Simulation summary

| Compound | Space group | System | Method | Remark | Result |
|---|---|---|---|---|---|
| ZrW₂MoN₂ | P4mm, #99 | - | r2SCAN+rVV10 | - | formation energy -0.24 eV per atom |
| parkerite-type Rh₃Bi₂Se₂ | - | P on the Se site, x_P = 25% | HISS | doubtful: this method may have relaxed the cell to another structure than the given one | average DOS within approximately ±0.4 eV of the Fermi level 0.249 states/eV per atom |
| Y₄HfN₅ | I4/m, #87 | - | GAM | - | mean atomic volume 14.2 Å³ per atom |
| Ir₂Si | Pnma, #62 | Ge on the Si site, on 1 of 8 sublattice sites | r2SCAN+SOC | - | average DOS within approximately ±0.4 eV of the Fermi level 0.466 states/eV per atom |
| Cu₂HPS₄ | P1, #1 | - | SG4 | - | electron effective mass m* 0.49 m_0 |
| Zr₃NbGa₂C₂ | P3m1, #156 | - | OFR2 | - | average DOS within approximately ±0.4 eV of the Fermi level 0.370 states/eV per atom |
| Mg₆RhAg | I4/mmm, #139 | - | r2SCAN+SOC | - | average DOS within approximately ±0.2 eV of the Fermi level 0.324 states/eV per atom |
| SrCa₅Zn₄(101) | P4/mmm, #123 | d_slab = 10.8 Å | DFT (PBEsol) | - | surface energy γ 0.78 J/m2 |
| bismuth oxytelluride | I4/mmm, #139 | Sb on the Bi site, x_Sb = 10% | DFT (PBEsol) | - | average DOS within approximately ±0.4 eV of the Fermi level 0.075 states/eV per atom |
| strontium oxyorthosilicate | P4/ncc, #130 | Ir on the Sr site (6-fold site), on 1 of 12 sublattice sites | DFT (LDA) | doubtful: it includes the strain energy of another functional's geometry | energy of substitution 7.84 eV |
| WSiC₂(11-20) | R3m, #160 | d_slab = 6.2 Å | DFT (r2SCAN) | - | valence band maximum below the vacuum level 4.73 eV |
| RhTeBr | P21/m | sheet, 2 layers | rVV10 | doubtful | hole effective mass (harmonic mean over directions) 0.307 m_0 |